Crystal, Space group, Case, Method, Remark, Result
ScAl3S4F4, P3m1, -, GAM, doubtful, directionally averaged hole effective mass (harmonic mean) 3.289 m0
Fe₂LaNSi₂, Cmmm, -, MACE-MPA-0 (machine-learned potential), not the ground state; doubtful, K_0 143 GPa
As₂CsKSn₂, P3m1, -, LDA, -, theoretical minimum vertical band gap 0.473 eV
CuGa₂V, P4/mmm, -, optB88-vdW, -, mean density of states in a window of roughly ±0.2 eV centred on E_F 0.363 states/eV per atom; average Fermi velocity 4.138 10⁵ m/s; isotropic shear modulus μ (Hill approximation) 69.63 GPa; isotropic Young's modulus in the Voigt–Reuss–Hill (VRH) scheme 177.9 GPa; elastic constant C11 209.6 GPa; elastic constant C12 87.86 GPa
CuMn₂Rh₅, I4/mmm, -, GGA-PBEsol, not the ground state, mean density of states in a window of roughly ±0.4 eV centred on E_F 1.244 states/eV per atom; maximum site-projected spin moment 2.997 Bohr magnetons
CaF₆InV, P312, +1% [0001] uniaxial strain, BLYP, -, mean density of states in a window of roughly ±0.2 eV centred on E_F 0.917 states/eV per atom; spin polarisation of the electronic states near the Fermi level 100 %; maximum site-projected spin moment 1.829 Bohr magnetons
CaNiO₂, P4/mmm, -, GGA-PBEsol, doubtful: two programs disagree under PBEsol, reflectance R at λ = 589 nm 16.15 %; refractive index at 589 nm 1.404; k at 589 nm 0.958
CBr2Se4, Pna21, -1.5% uniaxial strain along [010], r²SCAN+D3(BJ), doubtful: it relaxed to a cell whose proportions differ from the given one's by over 8%, average electron effective mass 0.51 m0